Relaxed structures from a DFT study of the reaction Si-O + HF → Si-F + H-O of one molecule with one Si-O bond in amorphous La2Si2O7

They can include metastable forms, forms that only their symmetry keeps from distorting, and reference structures, such as a clean host or a free molecule. Many lattices were held, and may come from another functional. Learned potentials proposed many of the starting structures, and made any amorphous part.

A cell of the film after the reaction (1 F, 1 H, 20 La, 70 O and 20 Si atoms), relaxed in r2SCAN+rVV10:
112
Lattice="11.6534 -0.298 -0.0912 -0.302 11.5676 0.1782 -0.0929 0.1776 11.7196" pbc="T T T"
O 10.61 2.812 0.077
La 6.469 5.528 0.109
O 0.969 7.594 0.141
O 4.777 3.406 0.265
O 0.846 5.051 0.269
O 1.444 2.465 0.545
La 9.093 8.715 0.72
La 8.216 2.088 0.753
Si 0.353 3.603 0.85
O 10.501 6.219 1.192
O 5.383 7.937 1.314
O 9.907 10.965 1.287
La 3.004 7.367 1.426
O 3.727 11.018 1.544
O 6.092 1.457 1.732
Si 5.351 2.883 1.673
O 6.586 3.94 1.961
O 7.472 6.619 2.112
O 7.5 9.229 2.408
O 0.173 3.934 2.478
O 3.644 5.521 2.521
Si 6.505 7.923 2.495
Si 10.001 -0.016 2.61
O 11.007 1.296 2.706
O 8.487 0.494 2.802
O 9.143 3.184 2.822
Si 10.786 6.602 2.758
O 4.298 2.957 2.932
O 10.189 8.114 2.868
O 2.721 9.071 3.044
Si 3.175 10.636 3.019
Si 10.647 2.818 3.211
O 0.726 7.001 3.243
O 1.751 11.432 3.215
Si 3.993 4.447 3.644
La 7.746 4.883 3.763
O 10.164 5.548 3.796
O 10.222 10.571 3.941
La 6.467 0.718 4.074
O 6.147 7.818 4.083
La 0.531 9.513 4.06
O 4.203 11.027 4.184
La 1.831 1.687 4.421
O 2.674 4.043 4.557
O 5.231 4.838 4.615
La 8.555 8.978 4.64
O 11.155 2.876 4.758
La 0.762 5.31 4.939
O 7.127 2.544 5.487
O 8.199 6.74 5.627
O 3.613 1.628 5.746
O 10.635 8.461 5.684
O 8.07 11.097 5.725
O 1.038 11.087 5.847
O 8.805 4.312 6.114
La 5.72 6.997 6.28
O 1.254 7.628 6.344
O 3.347 6.065 6.44
La 9.698 1.396 6.537
O 10.746 6.008 6.543
O 5.735 11.258 6.496
Si 9.089 5.836 6.63
O 3.719 8.642 6.629
Si 7.448 3.509 6.768
La 4.159 3.611 6.789
Si 11.351 7.544 6.763
O 0.802 1.633 6.924
La 3.512 11.042 6.864
Si 2.754 7.436 7.035
Si 7.127 10.67 7.004
O 6.32 4.619 7.062
O 7.261 9.063 7.232
O 1.592 3.916 7.297
Si 0.404 11.522 7.31
O 10.498 11.029 7.535
H 1.779 4.676 7.884
O 8.101 2.734 7.994
O 8.058 -0.059 8.106
O 10.739 2.716 8.105
Si 0.681 2.789 8.226
O 8.72 6.089 8.166
O 11.214 8.04 8.248
O 1.466 10.866 8.347
O 4.439 1.941 8.618
O 5.178 7.135 8.721
O 2.556 7.282 8.688
O 3.669 4.841 9.036
La 8.962 8.369 9.085
O 4.721 10.816 9.061
O 1.243 1.841 9.416
Si 3.864 6.405 9.369
Si 5.01 0.737 9.519
F 0.777 4.216 9.492
La 9.533 4.162 9.612
Si 7.898 0.179 9.741
La 0.967 9.248 10.035
O 6.518 0.998 10.127
O 10.553 6.24 10.346
O 9.077 1.072 10.376
La 2.948 3.122 10.546
La 5.468 8.909 10.457
O 7.507 10.238 10.524
O 10.416 9.532 10.593
O 3.949 0.713 10.797
O 7.56 7.606 10.875
La 11.391 0.575 11.024
O 4.018 6.699 10.962
O 7.842 4.123 11.134
O 3.289 9.552 11.244
Si -0.187 6.559 11.739
O 1.344 11.143 11.682
Si 2.946 11.044 11.812

A cell of the film after the reaction (1 F, 1 H, 20 La, 70 O and 20 Si atoms), relaxed in r2SCAN+rVV10:
112
Lattice="11.6534 -0.298 -0.0912 -0.302 11.5676 0.1782 -0.0929 0.1776 11.7196" pbc="T T T"
O 10.631 2.697 0.036
O 0.941 4.824 0.109
La 6.456 5.514 0.195
O 4.804 3.436 0.321
O 1.456 2.276 0.538
La 8.24 2.01 0.754
Si 0.385 3.44 0.819
La 9.185 8.667 0.759
O 10.669 6.032 1.186
O 9.879 11.045 1.192
O 5.394 7.954 1.326
La 3.046 7.321 1.427
O 3.622 10.949 1.584
O 6.079 1.408 1.705
Si 5.391 2.858 1.703
O 6.654 3.866 2.001
O 7.405 6.557 2.198
O 0.235 3.831 2.424
O 7.589 9.128 2.426
O 3.811 5.513 2.454
Si 6.491 7.912 2.535
Si 10.037 -0.053 2.569
Si 10.949 6.485 2.743
O 8.527 0.47 2.798
O 11.078 1.212 2.784
O 9.216 3.13 2.757
O 10.292 7.977 2.832
O 4.355 2.951 2.977
Si 10.708 2.762 3.205
O 0.886 6.96 3.224
F 5.188 10.283 3.232
Si 3.413 10.678 3.171
O 1.743 11.04 3.174
O 3.171 9.001 3.523
Si 4.066 4.473 3.653
La 7.847 4.811 3.768
O 10.3 5.465 3.804
O 10.231 10.424 3.812
H 3.981 8.632 3.941
La 6.474 0.694 4.049
O 6.018 7.853 4.098
O 4.043 0.172 4.196
La 0.567 9.392 4.162
La 2.035 1.546 4.287
O 2.721 4.088 4.518
O 5.288 4.887 4.626
La 8.561 8.976 4.64
O 11.121 2.858 4.768
La 0.765 5.183 5.148
O 7.141 2.526 5.491
O 8.178 6.722 5.577
O 10.59 8.455 5.748
O 8.018 11.128 5.691
O 0.985 11.016 5.925
O 3.29 1.757 6.098
O 8.729 4.326 6.175
La 5.747 6.979 6.317
O 1.208 7.597 6.397
O 5.629 11.121 6.39
O 3.41 6.185 6.453
La 9.611 1.442 6.572
O 10.673 6.009 6.602
Si 9.023 5.859 6.657
O 3.596 8.782 6.655
Si 7.354 3.508 6.782
Si 11.307 7.52 6.815
O 0.567 1.57 6.896
La 3.942 3.752 6.909
Si 7.054 10.659 6.941
La 3.425 11.19 7.035
O 6.234 4.606 7.108
Si 2.734 7.509 7.07
O 1.485 4.021 7.193
O 7.273 9.065 7.189
Si 0.252 11.473 7.327
O 10.341 10.959 7.551
Si 0.637 2.873 7.937
O 7.901 -0.007 8.037
O 8.011 2.731 8.014
O 10.73 2.978 7.999
O 8.6 6.171 8.168
O 11.189 8.038 8.295
O 1.281 10.993 8.49
O 2.561 7.339 8.728
O 4.438 1.984 8.752
O 5.174 7.202 8.776
O 3.67 4.9 9.147
La 8.933 8.462 9.068
O 4.721 10.861 9.133
O 1.139 2.344 9.379
Si 3.861 6.471 9.422
Si 5.014 0.766 9.627
La 9.375 4.149 9.588
Si 7.877 0.201 9.68
La 0.982 9.188 10.058
O 6.532 0.999 10.222
O 9.098 1.099 10.216
O 10.642 6.053 10.305
O 7.546 10.251 10.443
La 5.501 8.931 10.546
La 2.998 3.132 10.594
O 10.436 9.479 10.617
La 11.383 0.546 10.884
O 3.933 0.713 10.887
O 7.601 7.63 10.944
O 4.022 6.756 11.02
O 7.797 4.094 11.187
O 3.272 9.538 11.273
O 1.305 11.111 11.626
Si -0.087 6.372 11.685
O 0.984 7.584 11.799
Si 2.895 11.023 11.847

A cell of the film with the gas or its products, at a minimum along the reaction's path (1 F, 1 H, 20 La, 70 O and 20 Si atoms), relaxed in r2SCAN+rVV10:
112
Lattice="11.8269 -0.1896 -0.4347 -0.1991 11.0832 0.3887 -0.4164 0.3654 11.9932" pbc="T T T"
La 5.844 4.299 0.143
O 10.501 5.839 0.468
O 3.529 3.769 0.814
O 0.703 4.088 0.809
O 4.784 6.565 1.011
La 11.563 1.145 1.254
La 7.76 9.99 1.304
Si 2.143 3.95 1.626
O 9.814 8.38 1.627
O 1.685 0.05 1.747
O 6.473 2.633 1.718
O 8.707 1.01 1.813
La 3.91 1.295 1.758
O 7.068 7.739 1.836
O 1.04 8.432 1.962
La 8.839 6.116 2.206
O 1.864 2.468 2.27
Si 5.793 6.868 2.278
Si 7.844 2.189 2.501
O 3.414 9.662 2.493
O 8.928 3.505 2.642
O 6.319 5.379 2.647
Si 1.764 9.672 2.728
O 5.905 10.247 2.728
O 2.133 4.999 2.857
O 10.984 10.367 3.005
Si 10.111 8.987 3.113
O 11.35 2.386 3.3
O 10.827 5.1 3.395
O 4.944 7.705 3.371
Si 4.732 9.324 3.366
Si 10.294 3.563 3.634
O 8.674 9.496 3.688
La 1.039 6.842 3.818
O 4.136 2.293 3.86
O 7.378 1.884 4.043
O 10.848 7.915 4.099
O 1.591 9.369 4.319
La 2.045 3.021 4.631
La 5.781 3.855 4.575
O 8.397 6.436 4.651
O 4.657 9.825 4.898
La 7.021 10.618 5.014
O 9.853 3.533 5.187
O 3.65 4.519 5.518
La 10.934 10.462 5.512
O 2.793 7.088 5.733
O 1.112 5.148 5.798
Si 7.49 6.851 5.937
La 10.414 5.72 5.968
O 6.068 6.05 5.957
Si 2.634 5.561 6.247
O 7.133 8.429 6.28
La 2.886 9.41 6.312
O 8.914 11.044 6.274
O 11.481 1.346 6.602
O 7.188 3.429 6.619
La 9.196 2.04 6.91
O 2.155 2.39 6.979
O 6.73 0.233 7.128
O 1.196 10.84 7.12
O 8.434 6.392 7.239
O 10.419 9.018 7.27
Si 1.167 1.194 7.479
O 3.815 11.101 7.697
Si 5.356 0.706 7.791
O 5.176 2.378 7.824
O 3.017 5.457 7.852
Si 6.485 3.379 8.048
O 10.196 4.168 7.965
La 5.092 6.841 7.958
O -0.104 6.992 8.169
La 8.267 9.499 8.233
Si 11.108 8.138 8.432
O 3.299 8.378 8.489
O 9.473 0.303 8.825
O 6.094 4.768 8.754
La 2.989 3.3 8.977
O 1.622 1.065 9.065
O 7.582 2.596 9.065
Si 11.231 3.793 9.151
O 6.875 7.737 9.289
O 5.275 0.378 9.416
O 11.151 2.196 9.448
O 0.947 4.407 9.47
La 8.428 5.697 9.533
O 9.879 7.803 9.492
La 1.773 6.776 9.636
O 0.474 9.013 9.752
La 2.802 10.176 9.933
Si 10.262 0.955 10.046
H 1.482 1.578 10.29
O 10.519 4.615 10.416
O 4.165 6.297 10.505
O 4.725 2.78 10.61
Si 7.792 2.455 10.727
Si 5.19 1.243 10.814
Si 6.872 8.056 10.914
O 9.242 1.803 11.056
F 1.793 2.105 11.147
O 5.35 8.618 11.245
O 7.927 9.241 11.184
O 6.765 1.294 11.298
O 7.598 3.927 11.283
O 2.737 8.356 11.365
O 0.379 6.777 11.535
Si 4.114 7.574 11.531
O 10.829 11.075 11.469
O 7.168 6.586 11.556
O 4.202 0.401 11.722
Si 11.245 5.439 11.658
La 10.886 8.621 11.653

A cell of the film after the reaction (1 F, 1 H, 20 La, 70 O and 20 Si atoms), relaxed in r2SCAN+rVV10:
112
Lattice="11.8269 -0.1896 -0.4347 -0.1991 11.0832 0.3887 -0.4164 0.3654 11.9932" pbc="T T T"
O 5.31 -0.017 0.172
La 5.805 4.308 0.201
O 10.341 5.705 0.317
O 3.427 3.781 0.652
O 0.589 3.964 0.763
O 4.704 6.586 1.018
La 11.541 1.113 1.263
La 7.489 10.04 1.321
Si 2.075 3.923 1.535
O 9.777 8.235 1.671
O 8.61 0.998 1.775
La 3.996 1.266 1.82
O 6.407 2.629 1.812
O 6.973 7.755 1.895
O 1.062 8.409 1.962
O 1.46 11.095 2.094
O 1.898 2.442 2.218
La 8.748 6.079 2.155
Si 5.7 6.869 2.295
Si 7.796 2.159 2.549
O 8.859 3.495 2.646
O 6.245 5.373 2.622
O 2.052 4.998 2.746
O 3.393 9.709 2.682
Si 1.723 9.667 2.761
O 5.86 10.173 3.032
O 10.89 10.32 2.966
Si 10.008 8.944 3.111
O 11.337 2.462 3.185
O 10.756 5.143 3.349
O 4.822 7.621 3.423
Si 10.262 3.591 3.569
Si 4.658 9.235 3.581
O 8.594 9.481 3.704
O 4.162 2.321 3.846
La 1.01 6.831 3.812
O 7.4 1.828 4.107
O 10.783 7.978 4.194
O 1.472 9.314 4.332
La 2.027 3.023 4.559
La 5.739 3.907 4.573
O 8.385 6.378 4.699
O 9.87 3.495 5.133
La 6.997 10.53 5.139
O 4.606 9.596 5.153
O 1.414 0.773 5.392
O 3.614 4.572 5.489
La 10.921 10.28 5.456
O 2.67 7.136 5.736
O 1.075 5.134 5.786
La 10.435 5.659 5.983
O 6.051 6.089 6.005
Si 7.524 6.795 6.017
Si 2.589 5.592 6.252
O 8.978 11.055 6.276
O 7.263 8.389 6.406
La 2.669 9.522 6.375
F 11.524 1.385 6.612
O 7.075 3.456 6.598
La 9.046 2.085 6.799
Si 1.321 1.154 6.973
O 6.739 0.232 7.313
O 2.118 2.475 7.317
O 8.448 6.218 7.292
O 10.399 8.998 7.343
O 3.806 11.189 7.658
O 10.458 3.878 7.812
O 2.996 5.525 7.843
Si 5.322 0.701 7.916
La 5.021 6.956 7.941
O 5.233 2.372 8.009
Si 6.471 3.465 8.076
O 1.123 10.817 8.092
O -0.187 6.931 8.249
O 3.19 8.433 8.443
La 8.283 9.569 8.37
Si 11.03 8.077 8.506
O 9.532 0.489 8.77
O 5.98 4.814 8.786
O 7.738 2.862 9.02
Si 11.385 3.701 9.111
La 3.154 3.4 9.186
O 6.843 7.771 9.32
O 5.094 0.343 9.535
O 9.778 7.784 9.545
O 1.068 4.428 9.596
La 8.373 5.722 9.646
La 1.75 6.792 9.677
O 0.359 8.911 9.896
La 2.548 10.271 9.922
Si 10.365 1.004 10.03
O -0.329 2.296 9.982
O 2.306 1.443 10.279
H 1.346 1.623 10.342
O 10.533 4.575 10.26
O 4.131 6.345 10.509
Si 7.937 2.554 10.669
O 4.836 2.716 10.843
Si 5.376 1.2 10.92
Si 6.826 8.09 10.942
O 7.021 1.254 11.013
O 9.434 2.009 10.986
O 7.875 9.28 11.215
O 5.32 8.646 11.297
O 7.594 3.946 11.351
O 2.699 8.416 11.364
O 10.779 11.02 11.45
Si 4.064 7.621 11.54
Si 11.171 5.345 11.594
O 7.111 6.621 11.602
O 0.352 6.705 11.616
La 10.867 8.562 11.707

A cell of the film with the gas or its products, at a minimum along the reaction's path (1 F, 1 H, 20 La, 70 O and 20 Si atoms), relaxed in r2SCAN+rVV10:
112
Lattice="11.6534 -0.298 -0.0912 -0.302 11.5676 0.1782 -0.0929 0.1776 11.7196" pbc="T T T"
O 10.619 2.813 -0.029
O 4.958 3.269 0.082
O 0.945 4.919 0.135
O 1.125 7.51 0.194
O 1.416 2.367 0.522
La 8.273 2.113 0.673
La 9.116 8.643 0.666
Si 0.347 3.533 0.811
O 5.497 7.77 1.146
O 10.636 6.143 1.161
O 9.888 11.005 1.191
La 3.148 7.279 1.42
Si 5.377 2.827 1.578
O 3.727 11.059 1.55
O 6.221 1.461 1.763
O 7.702 6.533 1.782
O 6.483 3.997 1.921
Si 6.61 7.662 2.336
O 0.076 3.964 2.395
O 3.666 5.36 2.388
O 7.472 9.046 2.418
Si 10.073 -0.023 2.537
O 10.955 1.359 2.591
O 4.145 2.782 2.66
Si 10.809 6.551 2.748
O 9.023 3.149 2.779
O 10.239 8.086 2.814
O 8.537 0.297 2.908
O 2.812 9.009 3.019
Si 3.202 10.57 2.984
Si 10.55 2.863 3.152
O 0.726 6.955 3.321
O 1.874 11.375 3.411
Si 3.883 4.218 3.486
La 7.6 4.98 3.718
O 10.105 5.517 3.756
O 6.152 7.059 3.765
O 10.426 10.599 3.839
La 6.622 0.86 4.114
La 0.597 9.4 4.109
O 4.373 10.847 4.114
O 2.515 3.939 4.363
H 4.91 10.066 4.435
La 1.607 1.645 4.511
O 5.107 4.381 4.523
La 8.585 9.172 4.539
O 11.03 2.846 4.708
F 6.159 9.351 4.987
La 0.678 5.239 5.054
O 7.296 2.569 5.568
O 8.189 7.027 5.678
O 10.615 8.552 5.684
O 3.423 1.609 5.768
O 8.016 11.168 5.844
O 8.715 4.539 6.08
O 0.955 10.935 6.05
O 3.451 6.235 6.313
La 5.746 7.286 6.254
O 1.237 7.65 6.278
O 10.697 6.123 6.547
O 5.612 11.493 6.508
Si 9.036 6.038 6.634
O 3.612 8.834 6.64
La 9.547 1.503 6.688
La 4.012 3.75 6.707
Si 11.357 7.624 6.739
Si 7.421 3.692 6.761
O 0.532 1.53 6.905
O 6.234 4.752 6.932
O 1.552 3.917 7.023
Si 2.747 7.526 6.968
Si 6.953 10.81 7.06
La 3.401 11.228 7.105
Si 0.216 11.426 7.433
O 7.017 9.265 7.559
O 10.31 10.95 7.703
Si 0.666 2.893 7.887
O 10.79 3.095 7.931
O 8.077 2.996 8.043
O 7.901 0.173 8.107
O 8.699 6.276 8.181
O 11.295 8.168 8.212
O 4.419 1.989 8.639
O 2.54 7.317 8.615
O 1.272 11.071 8.614
O 5.148 7.168 8.658
O 3.649 4.867 8.984
La 9.015 8.655 8.962
O 4.782 10.932 9.129
O 1.143 2.388 9.341
Si 3.834 6.433 9.296
Si 5.034 0.851 9.596
La 9.529 4.329 9.565
Si 7.879 0.287 9.749
La 1.014 9.165 10.097
O 6.531 1.116 10.241
O 9.129 1.155 10.266
O 10.79 6.249 10.283
La 5.556 8.923 10.331
O 7.55 10.344 10.506
La 2.975 3.219 10.559
O 10.48 9.541 10.61
O 7.63 7.695 10.725
O 3.919 0.783 10.826
La 11.424 0.549 10.904
O 3.983 6.69 10.892
O 7.894 4.136 11.105
O 3.364 9.597 11.221
La 6.379 5.683 11.682
Si -0.04 6.492 11.731
O 1.357 11.122 11.706
Si 2.964 11.063 11.802

A cell of the film after the reaction (1 F, 1 H, 20 La, 70 O and 20 Si atoms), relaxed in r2SCAN+rVV10:
112
Lattice="11.6534 -0.298 -0.0912 -0.302 11.5676 0.1782 -0.0929 0.1776 11.7196" pbc="T T T"
O 10.6 2.8 0.006
O 0.964 4.886 0.106
O 4.789 3.359 0.231
Si 2.799 11.028 0.243
O 1.394 2.326 0.53
La 9.166 8.659 0.661
La 8.17 2.096 0.812
Si 0.35 3.518 0.808
O 10.676 6.07 1.149
O 5.465 7.717 1.217
O 9.885 11.03 1.168
La 3.021 7.351 1.431
Si 5.288 2.844 1.675
O 6.029 1.42 1.806
O 7.682 6.455 1.799
O 2.725 11.416 1.851
O 6.491 3.923 1.977
Si 6.654 7.64 2.321
O 7.544 9.012 2.347
O 0.151 3.918 2.404
O 3.707 5.487 2.422
F 5.059 10.336 2.413
Si 10.042 -0.036 2.528
O 11 1.295 2.666
Si 10.861 6.515 2.717
O 4.113 2.911 2.837
O 9.11 3.17 2.759
O 10.299 8.052 2.756
O 8.51 0.349 2.868
Si 3.557 10.543 2.962
O 2.832 9.125 3.127
Si 10.62 2.825 3.158
O 0.785 6.956 3.285
Si 3.931 4.426 3.587
La 7.634 4.939 3.745
O 10.15 5.537 3.772
O 6.265 7.199 3.826
O 10.353 10.494 3.766
H 5.72 9.187 4.084
La 0.567 9.361 4.074
La 6.475 0.595 4.155
La 2.178 1.691 4.198
O 3.658 11.456 4.27
O 2.57 4.09 4.462
O 5.156 4.645 4.591
La 8.535 9.124 4.565
O 11.052 2.881 4.718
O 6.071 9.62 4.875
La 0.63 5.215 5.141
O 7.225 2.549 5.409
O 10.653 8.511 5.611
O 1.049 11.146 5.657
O 8.158 7.009 5.788
O 8.005 11.175 5.82
O 3.508 1.816 5.854
O 8.668 4.474 6.071
La 5.694 7.428 6.251
O 1.179 7.63 6.347
La 9.622 1.518 6.442
O 3.452 6.294 6.388
O 5.983 0.02 6.555
O 10.618 6.09 6.581
O 3.539 8.871 6.629
Si 7.368 3.556 6.699
Si 8.962 5.95 6.698
Si 11.275 7.591 6.749
O 0.751 1.639 6.794
La 3.995 3.883 6.824
O 6.225 4.619 7.04
Si 2.699 7.566 7.014
La 3.445 11.25 7.018
Si 7.04 10.825 7.104
Si 0.308 11.536 7.094
O 1.512 4.09 7.206
O 10.398 11.059 7.269
O 7.052 9.24 7.462
O 8.067 2.796 7.921
Si 0.675 2.895 7.887
O 10.756 2.966 7.919
O 8.075 0.039 8.183
O 8.611 6.108 8.25
O 11.1 8.133 8.212
O 1.287 10.917 8.235
O 5.121 7.331 8.721
O 2.498 7.387 8.661
O 4.227 1.96 8.794
La 8.812 8.466 9.017
O 3.713 4.983 9.111
O 4.468 10.859 9.274
O 1.096 2.346 9.352
Si 3.826 6.567 9.354
La 9.398 4.128 9.565
Si 4.859 0.792 9.704
Si 7.816 0.269 9.789
La 0.895 9.247 9.965
O 6.414 1.05 10.167
O 10.668 6.07 10.263
O 8.978 1.219 10.377
La 2.917 3.248 10.547
O 10.374 9.537 10.515
La 5.435 8.998 10.605
O 7.459 10.346 10.609
La 11.279 0.662 10.845
O 7.535 7.679 10.804
O 3.924 6.882 10.945
O 3.916 0.818 11.087
O 7.776 4.067 11.139
O 1.217 11.205 11.362
La 6.308 5.647 11.719
Si -0.078 6.43 11.651
O 0.956 7.675 11.752
O 3.318 9.722 11.751

A cell of the film with the gas or its products, at a minimum along the reaction's path (1 F, 1 H, 20 La, 70 O and 20 Si atoms), relaxed in r2SCAN+rVV10:
112
Lattice="11.6534 -0.298 -0.0912 -0.302 11.5676 0.1782 -0.0929 0.1776 11.7196" pbc="T T T"
O 10.652 2.7 0.033
La 6.543 5.53 0.137
O 1.015 7.535 0.175
O 4.873 3.396 0.28
O 1.522 2.457 0.488
La 8.288 2.07 0.715
La 9.225 8.684 0.735
Si 0.386 3.549 0.781
O 9.955 10.998 1.232
O 10.596 6.1 1.268
O 5.44 7.995 1.341
La 3.088 7.386 1.457
O 3.748 11.064 1.539
O 6.159 1.428 1.73
Si 5.439 2.863 1.688
O 6.688 3.903 1.962
O 7.489 6.61 2.167
O 0.241 3.922 2.394
O 7.617 9.224 2.374
O 3.771 5.499 2.453
Si 6.572 7.959 2.507
Si 10.075 -0.016 2.574
O 11.093 1.28 2.708
O 8.563 0.501 2.786
O 9.235 3.173 2.793
Si 10.896 6.529 2.814
O 10.276 8.039 2.88
O 4.394 2.951 2.955
Si 3.17 10.688 3.003
O 2.816 9.1 3.064
O 1.701 11.409 3.142
Si 10.744 2.817 3.178
O 0.83 6.959 3.305
Si 4.084 4.466 3.63
La 7.837 4.853 3.761
O 10.264 5.493 3.861
O 10.285 10.525 3.871
La 6.532 0.699 4.056
O 6.202 7.943 4.097
La 0.596 9.459 4.054
O 4.114 11.222 4.183
La 1.954 1.67 4.364
O 2.754 4.079 4.532
O 5.317 4.886 4.591
La 8.634 8.977 4.636
O 11.254 2.868 4.726
La 0.829 5.268 5.08
O 7.221 2.483 5.533
O 8.229 6.734 5.6
O 10.7 8.46 5.695
O 8.108 11.114 5.685
O 1.112 10.977 5.844
O 3.581 1.682 5.851
O 8.822 4.315 6.123
La 5.776 7.036 6.268
O 1.296 7.594 6.402
O 5.751 11.13 6.409
La 9.677 1.425 6.515
O 3.44 6.117 6.457
Si 9.107 5.846 6.624
O 10.755 6.024 6.562
O 3.741 8.692 6.621
O 0.815 1.529 6.805
Si 7.464 3.511 6.79
Si 11.391 7.54 6.79
La 4.096 3.707 6.854
La 3.537 11.081 6.9
Si 7.17 10.65 6.958
O 6.323 4.606 7.056
Si 2.815 7.47 7.063
O 7.375 9.059 7.213
O 1.555 3.974 7.32
Si 0.388 11.42 7.251
O 10.473 11.003 7.457
O 8.031 0.005 8.033
Si 0.744 2.707 7.964
O 8.152 2.787 8.034
O 10.832 2.76 8.04
H 1.093 4.885 8.242
O 8.721 6.1 8.158
O 11.252 8.065 8.264
O 1.414 10.9 8.392
O 4.514 1.994 8.655
O 5.278 7.187 8.738
O 2.671 7.356 8.721
F 0.576 5.374 8.993
O 3.777 4.895 9.099
La 9.01 8.354 9.123
O 4.766 10.854 9.053
O 1.272 2.146 9.371
Si 3.964 6.465 9.395
Si 5.072 0.765 9.53
La 9.597 4.21 9.575
Si 7.948 0.186 9.681
La 1.032 9.207 10.058
O 6.581 0.99 10.15
O 9.141 1.07 10.289
O 10.421 6.418 10.448
O 7.592 10.232 10.425
La 3.071 3.152 10.547
La 5.544 8.94 10.505
O 10.503 9.581 10.598
O 4.001 0.736 10.796
La 11.426 0.543 10.929
O 4.116 6.757 10.99
O 7.591 7.636 10.951
O 7.94 4.146 11.127
O 3.342 9.569 11.259
O 1.393 11.157 11.633
Si -0.194 6.549 11.74
O 0.672 5.142 11.762
Si 2.989 11.066 11.802

A cell of the film after the reaction (1 F, 1 H, 20 La, 70 O and 20 Si atoms), relaxed in r2SCAN+rVV10:
112
Lattice="11.6534 -0.298 -0.0912 -0.302 11.5676 0.1782 -0.0929 0.1776 11.7196" pbc="T T T"
O 10.664 2.711 0.015
O 0.921 4.868 0.069
La 6.532 5.535 0.17
O 1.08 7.454 0.159
O 4.81 3.402 0.324
O 1.507 2.334 0.494
La 8.265 2.043 0.743
Si 0.418 3.473 0.79
La 9.203 8.698 0.8
O 10.682 6.017 1.246
O 9.802 11.126 1.166
O 5.418 8.005 1.355
La 3.088 7.33 1.489
O 3.684 11.101 1.582
O 6.134 1.426 1.723
Si 5.416 2.865 1.711
O 6.672 3.899 1.975
O 7.455 6.611 2.201
O 0.236 3.852 2.394
O 7.559 9.223 2.412
O 3.842 5.46 2.462
Si 6.522 7.953 2.544
Si 9.991 -0.011 2.557
O 8.493 0.505 2.838
O 11.043 1.244 2.763
O 9.202 3.154 2.772
Si 10.915 6.439 2.817
O 10.266 7.935 2.896
O 4.433 2.925 3.03
O 2.718 9.06 3.012
Si 3.176 10.621 3.042
Si 10.707 2.804 3.18
O 1.76 11.396 3.325
O 0.82 6.87 3.397
Si 4.041 4.44 3.67
O 10.215 10.427 3.732
La 7.821 4.852 3.768
O 10.235 5.393 3.832
La 6.459 0.717 4.078
O 6.12 7.914 4.121
La 0.541 9.426 4.106
O 4.253 10.936 4.183
La 1.82 1.669 4.471
O 2.683 4.05 4.511
O 11.193 2.84 4.741
O 5.218 4.88 4.706
La 8.536 8.997 4.656
La 0.712 5.212 5.25
O 7.093 2.56 5.568
O 8.115 6.755 5.613
O 8.108 11.178 5.722
O 3.634 1.455 5.763
O 10.54 8.649 5.778
O 0.976 11.001 5.918
O 8.802 4.372 6.122
La 5.683 6.993 6.315
O 1.231 8.013 6.293
O 10.654 6.204 6.454
O 5.721 11.169 6.45
La 9.723 1.435 6.629
Si 9.046 5.917 6.633
O 3.193 5.96 6.596
O 3.678 8.395 6.656
La 4.289 3.389 6.765
Si 7.483 3.556 6.804
Si 11.324 7.686 6.78
La 3.501 10.811 6.818
O 0.727 1.545 6.886
Si 7.149 10.688 6.97
H 2.695 5.237 7.089
O 1.906 3.766 7.171
O 6.338 4.619 7.161
Si 2.508 7.374 7.227
O 7.347 9.095 7.204
Si 0.371 11.447 7.376
F 1.163 6.225 7.721
O 10.475 11.058 7.727
O 10.968 3.165 7.812
Si 0.813 2.854 7.924
O 8.204 2.779 8.005
O 8.004 0.024 8.052
O 8.715 6.133 8.182
O 11.21 8.131 8.291
O 1.468 10.925 8.445
O 4.497 1.962 8.678
O 5.352 7.177 8.803
O 2.77 7.507 8.893
O 4.71 10.8 9.044
O 3.762 4.94 9.117
La 8.978 8.415 9.124
O 1.133 2.308 9.404
Si 5.019 0.701 9.531
Si 4.018 6.491 9.458
La 9.537 4.174 9.603
Si 7.924 0.202 9.691
La 1.02 9.188 10.108
O 6.527 0.95 10.157
O 9.118 1.135 10.228
O 10.618 6.188 10.365
O 7.597 10.255 10.449
La 3.061 3.167 10.531
La 5.533 8.952 10.569
O 10.475 9.498 10.68
O 3.947 0.706 10.796
La 11.405 0.545 10.915
O 7.656 7.649 11.001
O 7.886 4.113 11.14
O 4.199 6.744 11.057
O 3.326 9.562 11.323
Si -0.088 6.433 11.734
O 1.344 11.128 11.669
Si 2.944 11.058 11.844
